{"compound": "Na₄MgTe₂Cl₂", "space_group": "I4/mmm", "method": "DFT-HSE06", "remark": "doubtful: the step to a band edge, which was taken from another method's bands, may not hold here", "computed E_g (direct) [eV]": 2.118}